* InGaZnO4 (R3m) with Lu on 25% of the Zn sites (3.1×10²¹ cm⁻³), crystal with Ga and Zn in separate layers, periodic array of neutral dopants, at the undoped r2SCAN lattice, no spin-orbit coupling: LAK on r²SCAN geometries (remark: not checked against measurements) rms electron–defect scattering matrix element of the dopant multiplied by supercell volume Ω, for q = 1.12 Å⁻¹ at 2.69 eV from the conduction band edge 21 eV Å³
* a-SiO₂ (4.1 OH/nm²), reaction O-H* + HfCpCl3 → O-Hf(C5H5)Cl2* + HCl (HfCpCl3 = trichloro(cyclopentadienyl)hafnium), 1.45 nm² periodic slab model: optB88-vdW//r²SCAN+rVV10 (remark: r2SCAN+rVV10 missed its lab check on barriers; a lower path may exist; one patch of a glass that a learned potential made; the slab has a lower form) activation energy from the adsorbed state 0.58 eV, ETS relative to the separated reactants -0.54 eV
* Si₃H₈ adsorbed on the Si-terminated (112) surface of tetragonal MoSi₂ precovered with Si at 16.9 nm⁻², periodic surface cell of 1.24 square nanometres: rev-vdW-DF2 (remark: this method missed its lab check on clean surfaces; the surface itself rearranges; the layer rearranges into a lower form than its reference; the layer has a lower arrangement that the search missed) adsorption energy E_ads (negative = bound) -0.64 eV, weakening of adsorption relative to the clean surface (positive if weaker) -0.10 eV
* amorphous In-Ga-Zn oxide (In:Ga:Zn = 1:3:2), Ga atom (with a share of the trapped electrons; neighbours O at 1.84, 1.85 and 1.89 Å; nearest metal Ga at 2.87 Å; 1.67 Å from the defect) at an O vacancy (charge 0; the missing O was bonded to 2 Ga and 1 Zn; nearest metals Ga at 1.6 Å, Ga at 1.7 Å, Zn at 1.8 Å, Ga at 3.7 Å and Zn at 3.9 Å): LAK on r²SCAN geometries (remark: such values missed their lab check; a learned potential made the glass) ⁷¹Ga QCC (C_Q) -15.4 MHz, asymmetry parameter η of the electric field gradient tensor 0.49